formula	space group	functional	calculated band gap [eV]
Pd6GeSi2	P-62m	HSE06	0.00